First-principles data

amorphous 5:1:6 indium-gallium-zinc oxide, O atom (of a hydroxyl; neighbours In at 2.24 Å (which has 6 O), In at 2.28 Å (6 O), In at 2.34 Å (6 O); H at 0.996 Å; 1.0 Å from the defect) at interstitial H (charge +1; as a hydroxyl; nearest metals Zn at 2.4 Å, In at 2.5 Å, In at 2.6 Å, In at 2.7 Å and In at 3.0 Å)
functional: LAK ΔSCF on r2SCAN geometries
remark: a learned potential made the glass; the structure isn't a minimum in HSE06; without the cell's charged background, about 0.2 eV higher per unit of positive charge
XPS chemical shift ΔE_b of the O 1s level relative to its mean in the defect-free film: 1.38 eV

amorphous In-Ga oxide (In:Ga = 1:2), Ga atom (bonded to 5 O; 3.89 Å from the defect) at an O vacancy holding one H (charge +1; as H on metal; the missing O was bonded to 1 In and 2 Ga; nearest metals Ga at 1.8 Å, Ga at 1.9 Å, In at 2.1 Å, Ga at 3.0 Å and Ga at 3.3 Å)
functional: HSE06 on r2SCAN geometries
remark: such values missed their lab check; a learned potential made the glass
⁷¹Ga NMR quadrupolar coupling parameter C_Q: 9.8 MHz

amorphous 1:3:2 indium-gallium-zinc oxide, O atom (bonded to 1 In and 2 Ga; 3.86 Å from the defect) at interstitial H (charge -1; as H on metal; nearest metals Ga at 1.8 Å, In at 1.9 Å, Ga at 3.1 Å, Ga at 3.3 Å and Ga at 3.3 Å)
functional: LAK on r2SCAN geometries
remark: such values missed their lab check; a learned potential made the glass; usually not the lowest form at this charge; includes a lasting rearrangement of the glass
¹⁷O quadrupolar coupling constant C_Q: 4.74 MHz

sinoite (Si₂N₂O), complex of P replacing Si and P replacing Si (PSi–PSi), charge -1, spin 1/2, about C1 symmetry, nucleus: P with 1 O at 1.62 Å and 1 N at 1.73 Å, part of the defect and with the most spin
functional: DD-PBE0 on HSE06 geometries
remark: this charge is never the stable one; the isotropic part lacks core polarization
A_iso(³¹P): 237 MHz
b(³¹P) (A∥ = a + 2b): 298 MHz